binary-encounter-Bethe (BEB) theory on G0W0 levels//ωB97X-D3(BJ) predicts that gaseous NbCl5(CO) (name: carbonylpentachloroniobium) (remark: not checked against measurements) has a total electron ionization cross section at 12 eV of 0.308 Å², a total electron ionization cross section at 15 eV of 3.28 Å², a total electron ionization cross section at 20 eV of 9.13 Å², a total electron ionization cross section at 30 eV of 17.0 Å², a total electron ionization cross section at 50 eV of 23.1 Å² and a total electron ionization cross section at 70 eV of 24.3 Å².
B3LYP-D4/C-PCM with no outer waters predicts that aqueous [Te(HO2)2(OH)2(H2O)] (distorted square pyramidal, singlet, ligand bound by 2 O, protonated at O ×2; ligand, in any protonation state: peroxide) has a highest vibrational wavenumber in the harmonic approximation of 3836 1/cm.
r2SCAN meta-GGA gives an O atom (bonded to 1 Ga and 2 Zn at 1.81 to 1.96 Å) in amorphous ternary oxide containing gallium and zinc in a mole ratio of 1 to 1 (undefected host, quenched structure no. 3) (remark: such values missed their lab check; a learned potential made the glass) a C_Q (e²qQ/h) of ¹⁷O of 4.98 MHz and an electric field gradient asymmetry parameter of 0.47.
optB88-vdW//rev-vdW-DF2 predicts that H2 dissociation (H2* → 2 H*) on Mo(321) with 2.4 preadsorbed acac ligands per nm² (1.67 nm² cell, acac: acetylacetonate) (remark: the same calculation in rev-vdW-DF2 missed its lab check on clean surfaces' barriers; it may split as it lands) has an activation energy (E_a) relative to the adsorbed reactant state of 0.08 eV.
LAK on r²SCAN geometries predicts that a Zn atom (bonded to 4 O; 2.52 Å from the defect) at interstitial H (charge +1; as a hydroxyl; nearest metals Zn at 2.3 Å, Zn at 2.5 Å, Ga at 2.6 Å, Zn at 2.8 Å and Ga at 2.9 Å) in amorphous ternary oxide containing gallium and zinc in a mole ratio of 1 to 2 (remark: such values missed their lab check; a learned potential made the glass; includes a lasting rearrangement of the glass) has a ⁶⁷Zn NMR quadrupolar coupling parameter C_Q of -12.2 MHz.
PBE0-D3(BJ)/SMD//B3LYP-D4 predicts that aqueous F⁻/NH4⁺ cleavage of the Ge–Ge bond in Ge(OH)3–GeH3, a cluster model for germanium (associative mechanism, 3 additional explicit waters, preformed etchant complex at 1 mol/L) (remark: this method missed its lab check) has a product-complex free energy at 25 °C, referenced to the free reactants of 52.0 kJ mol⁻¹.
LAK on r²SCAN geometries predicts that an O atom (bonded to 1 In and 2 Ga; 3.58 Å from the defect) at interstitial H (charge -1; as H on metal; nearest metals Ga at 1.6 Å, Ga at 2.3 Å, Ga at 2.5 Å, Ga at 2.7 Å and Ga at 3.0 Å) in amorphous In-Ga-Zn oxide (In:Ga:Zn = 2:3:1) (remark: such values missed their lab check; a learned potential made the glass; usually not the lowest form at this charge) has a C_Q (e²qQ/h) of ¹⁷O of 4.90 MHz.
BEEF-vdW on rev-vdW-DF2 geometries gives an ordered monolayer of the thiol C18H38S (R-SH → RS* + H*, R = octadecyl, H* on a surface anion) on pristine RuO2(110) (grafting density 3.4 molecules/nm², 2 per simulation cell) (remark: not checked against measurements; r2SCAN+rVV10's magnetism here may be an artefact) a Φ_bare of 5.79 eV.
DD-RSH-CAM predicts that P substituting for Sb in Al2SbAs (space group P-4m2) (ordered alloy) has an only stable charge state of 0.00 e.
PBEsol + non-self-consistent spin-orbit coupling on rescaled r²SCAN geometries gives a free-standing 1.96 nm thick (0001) film of Ta2N (space group P-3m1) (12 atomic layers, both faces Ta-terminated and cut 1.26 Å above the next N layer) a density of states at the Fermi level of 0.519 states/(eV atom).
r²SCAN ΔSCF on r²SCAN+rVV10 geometries predicts that an F atom (no bond to the surface; accepting 3 H bonds from N) of reacted HF (split into F (with no bond to the surface) and H (on N)) on GaN(10-10) with one NH2 on each surface Ga atom and one H on each surface N atom (adsorbed at an areal density of 1.01/nm²) (remark: not checked against measurements; other products may be lower) has an E_B(F 1s) − E_B(F 1s, F bonded to H in HF gas) of -7.52 eV, an initial-state contribution to the fluorine 1s chemical shift from fluorine bonded to hydrogen in HF vapour of -3.74 eV and a F 1s BE shift due to final-state effects, referenced to F bound to H in HF vapor of -3.78 eV.
PBEsol on r²SCAN geometries predicts that an O vacancy (2.2 Å into the amorphous HfO2 from the electrode's outer plane; nearest its centre are N at 0.1 Å, Hf at 1.9 Å and Hf at 2.1 Å) in a stack of amorphous HfO2 between TiN(001) electrodes (remark: atoms' shifts narrowly missed their lab check; one small model of the interface; the stack has a lower, rebuilt form; includes a wider rearrangement of the stack; atoms move off their sites) has a defect-induced initial-state N 1s core-level shift for one atom 0.1 Å from the defect center of -0.80 eV, a defect-induced initial-state Hf 4f core-level shift for one atom 1.9 Å from the defect center of -0.49 eV, a defect-induced initial-state Hf 4f core-level shift for one atom 2.1 Å from the defect center of -0.31 eV, a defect-induced initial-state Ti 2p core-level shift for one atom 2.2 Å from the defect center of -0.22 eV, a defect-induced initial-state Hf 4f core-level shift for one atom 2.2 Å from the defect center of -0.42 eV and a defect-induced initial-state O 1s core-level shift for one atom 2.5 Å from the defect center of 0.02 eV.
r²SCAN on r²SCAN+rVV10 geometries predicts that reacted SbBr3 (split into Sb (on Cu) and 3 × Br (on Cu)) on bare (111)-oriented copper surface (adsorbed at an areal density of 1.14/nm²) (remark: other products may be lower) has a work function after adsorption of 5.00 eV.
DD-r²SCAN gives Ga on Si's site next to interstitial Li in α-quartz SiO2 (space group P3221) (in its lowest form at each charge) (remark: not checked against measurements) a lowest principal elastic dipole moment at charge 0 (positive sign: defect expands the lattice) of 1.6 eV, a P_2 (q = 0), elastic dipole tensor eigenvalue with P_1 ≤ P_2 ≤ P_3 (positive for expansion) of 2.0 eV and a highest principal component of the elastic dipole tensor, P_max (charge state 0, positive for expansion of the host) of 6.7 eV.
HSE06 hybrid DFT predicts that C interstitial near the interface of SiO2 on both c-plane faces of 4H-SiC (model no. 3) (a-SiO2/4H-SiC(000-1) (C face), interface 2, 0.6 Å into the a-SiO2, q = +2: 1 C + 1 O neighbours, q = -2: 1 C + 1 H + 1 O + 1 Si neighbours) (remark: one site in one model; one charge is only metastable; includes a wider rearrangement of the stack; the defect moves or rebonds away from this site; this method missed its lab check) has an ε(0/-2) − E_VBM, a-SiO2 of 5.89 eV and an E_C − E_t (0/-2, a-SiO2) of 1.58 eV.
HSE06 hybrid DFT predicts that wurtzite GaN co-doped with Be (16.7% of cation sites) and Hf (16.7% of cation sites) (no applied stress, one SQS realization with cell contents Ga32Be8Hf8N48, uniformly poled (one domain)) (remark: not checked against measurements) has an elastic stiffness constant C11 of 303 GPa, an elastic stiffness constant C12 of 132 GPa, an elastic stiffness constant C13 of 120 GPa, an elastic stiffness constant C33 of 282 GPa and an elastic stiffness constant C44 of 91 GPa.
PBEsol ΔSCF on r²SCAN+rVV10 geometries predicts that a B atom (bonded to 3 H, and to N and 2 Ti of the surface) of intact adsorbed BH3 on clean TiN(100) surface (adsorbed at an areal density of 0.86/nm²) (remark: not checked against measurements) has a XPS chemical shift of B 1s vs. B bonded to 3 H in BH3(g) (adsorbate-free surface work function added) of -5.17 eV.
r²SCAN+rVV10 on rev-vdW-DF2 geometries gives an ordered monolayer of the alkyne C14H26 (R-C≡CH → RCC* + ½ H2, R = dodecyl) on bare Ta(110) (4.35 molecules per nm², 1 per cell) (remark: not checked against measurements) a per-molecule reaction energy ΔE_r (from the uncoated surface and gaseous reactant, ΔE_r < 0 favorable) of -5.26 eV and a Φ_bare of 5.01 eV.
LAK on r²SCAN geometries gives silicon (space group Fd-3m) with a substitutional sulfur concentration of 1.5×10²¹ atoms/cm³ (3.12 at.%) (neutral dopants on a regular lattice, r2SCAN cell of the dopant-free crystal, SOC off) (remark: not checked against measurements; its carriers are neither clearly free nor bound) a calculated in-gap impurity band centroid above the valence band edge of 1.18 eV, a calculated in-gap impurity band minimum (energy above the VBM) of 0.70 eV, a calculated E_top − E_VBM for the impurity band in the gap of 1.40 eV, a fractional occupancy f of the in-gap impurity band of 97 %, a dopant (S) contribution to the in-gap defect band of 15 % and a contribution of the atoms neighboring S to the in-gap impurity band of 39 %.
PBEsol on HSE06 geometries predicts that In substituting for Hf in HfO2 (space group Pca2_1) (charge 0, spin 1/2, about C1 symmetry, nucleus: Hf with 7 O at 2.09 to 2.24 Å, 3.54 Å from the atom with the most spin) (remark: a lower, rearranged state exists; the electron may be partly the host's own) has a ∫(ρ↑ − ρ↓) dV over the atom's Voronoi cell of -0.004 electrons.
r²SCAN+rVV10//rev-vdW-DF2 predicts that the reaction cyclo[CCCHCHCH]* → CHCHCCCH* on Co/Si-terminated CoSi(100) precovered with 16.2 Si per nm² (slab cell with a surface area of 1.17 nm²) (remark: the same calculation in rev-vdW-DF2 missed its lab check on clean surfaces' barriers; the surface itself rearranges; the layer rearranges into a lower form than its reference; the barrier may be far too high, as the path may not begin at the reactant's lowest pose; the layer is metastable; the slab's lower magnetic state isn't used) has an activation energy (E_a) relative to the adsorbed reactant state of 2.57 eV.
HSE06 hybrid DFT gives a complex of Zn substituting for Al and Zr substituting for Al in alpha-Al2O3 (ground-state structure at each charge state q) (remark: its two charges lie on unlike sites or axes; not checked against measurements) a (0/1+) donor level above the valence band of 0.59 eV, a d(E_T − E_V)/dp, +1/0 level of -1 meV/GPa and a pressure dependence of the (+1/0) level depth below E_C, d(E_C − E_T)/dP of 52 meV/GPa.
RPBE//rev-vdW-DF2 gives the reaction Si3H8* → SiH3SiH2SiH2* + H* on Si-terminated NiSi2(111) precovered with 8.7 Cl per nm² (1.15 nm² cell) (remark: the surface itself rearranges; the layer rearranges into a higher form than its reference, and a lower one may exist) a reverse E_a relative to isolated adsorbed products of 0.80 eV, an energy of the activated complex relative to the reactant in the gas phase of 2.73 eV and a ΔΔE_TS (covered − clean, each vs. gas phase) of 1.56 eV.
RPBE gives H diffusion along the Σ7 (21-30)[0001] symmetric tilt grain boundary in hcp Ru (remark: the same calculation in r2SCAN missed its lab check) an activation energy for diffusion along [0001] (including any defect formation energy) of 0.13 eV, an activation energy for diffusion along [4-510] (including any defect formation energy) of 0.89 eV, a minimum activation energy over directions, referenced to bulk diffusion of -0.36 eV and a segregation-corrected activation energy difference, Q_gb + E_seg − Q_bulk (easiest direction) of -0.63 eV.
harmonic transition-state theory on r²SCAN+rVV10//rev-vdW-DF2 predicts that Si3H8* → SiH3SiH2SiH2* + H* on the Ni-terminated (100) surface of δ-Ni2Si (b < a < c setting) with 2.9 CH2CHCH2/nm² preadsorbed (slab cell with a surface area of 1.05 nm²) (remark: the same calculation in rev-vdW-DF2 missed its lab check on clean surfaces' barriers; the layer rearranges into a higher form than its reference, and a lower one may exist; an adsorbate has partly split) has a log10 of the reverse rate constant in s⁻¹ at 300 °C, per site at unit coverages of 8.3.
PBE0-D3(BJ)/SMD//B3LYP-D4 with no outer waters predicts that the aqueous conversion of [Ca(C2HO4)(H2O)6]⁺ (dodecahedral, singlet, ligand bound by 2 carboxyl O, protonated at carboxyl O) to [Ca(C2HO4)(H2O)7]⁺ (dodecahedral, singlet, ligand bound by 1 carboxyl O, protonated at carboxyl O) (balanced by liquid water; ligand, in any protonation state: oxalate) (remark: not checked against measurements) has a ΔG° at 25 °C of 10.2 kJ mol⁻¹.
r2SCAN meta-GGA predicts that an In atom (bonded to 5 O at 2.12 to 2.15 Å) in amorphous ternary oxide containing indium and zinc in a mole ratio of 2 to 1 (undefected host, quenched structure no. 5) (remark: such values missed their lab check, which had only other elements; a learned potential made the glass) has a ¹¹⁵In nuclear quadrupole coupling constant (C_Q) of 143 MHz and an electric field gradient asymmetry parameter of 0.50.
RPBE//rev-vdW-DF2 gives the reaction Ni(dmap)2* → Ni(CH3N(CH3)CH2C(CH3)O)(dmap)* + H* on Al/Ni-terminated NiAl(110) precovered with 4.9 Al(CH3) per nm² (1.64 nm² cell, dmap: 1-dimethylamino-2-propoxide) (remark: this method puts whole depositions too far uphill; the layer rearranges into a higher form than its reference, and a lower one may exist; an adsorbed state may be short-lived; close to its periodic image, so may depend on the cell's size) a reaction energy with each species adsorbed separately of 2.02 eV.
harmonic transition-state theory on r²SCAN+rVV10//rev-vdW-DF2 predicts that the reaction Al(CH3)3* → Al(CH3)2* + CH3* on Al/Co-terminated CoAl(110) precovered with 3.3 PF3 per nm² (0.91 nm² cell) (remark: the same calculation in rev-vdW-DF2 missed its lab check on clean surfaces' barriers; the energy of spin polarization is rev-vdW-DF2's; no saddle, as the path falls straight to the products; the slab's lower magnetic state isn't used; DFT didn't follow the whole path) has a log10(s_r) at 300 °C, with s_r the reactive sticking coefficient without blocking by the layer of -0.1.
optB88-vdW//rev-vdW-DF2 gives the reaction SiH2I2* → SiHI2* + H* on Si-terminated PtSi(011) (axes b < a < c) precovered with 3.8 CH3 per nm² (slab cell with a surface area of 1.58 nm²) (remark: the same calculation in rev-vdW-DF2 missed its lab check on clean surfaces' barriers) an activation energy (E_a) relative to the adsorbed reactant state of 0.26 eV and a reverse E_a relative to isolated adsorbed products of 1.55 eV.
HSE06 hybrid DFT gives a complex of C substituting for O and Ca substituting for Ga in monoclinic Ga2O3 (charge 0, spin 1/2, on the O site with 3 Ga at a mean 1.91 Å and the Ga site with 6 O at a mean 2.00 Å, about C1 symmetry, nucleus: O with 1 C at 1.42 Å and 2 Ga at 1.91 to 2.18 Å, 1.42 Å from the atom with the most spin) a ¹⁷O isotropic hyperfine coupling constant of -17.5 MHz, an anisotropic ¹⁷O hyperfine coupling constant b (A∥ = a + 2b) of -23.5 MHz, a quadrupolar coupling constant χ of oxygen-17 of -7.47 MHz, an asymmetry parameter η of 0.52, a ∫(ρ↑ − ρ↓) dV over the atom's Voronoi cell of 0.130 electrons and a spin-up minus spin-down s occupation in the atom's PAW sphere of 0.003 electrons.
ωB97M-V//ωB97X-D3(BJ) predicts that the gas-phase dissociation TiCl(NMe2)⁺ → TiCl + NMe2⁺ (rearranged) (remark: not checked against measurements) has a dissociation energy at 0 K of 2.56 eV.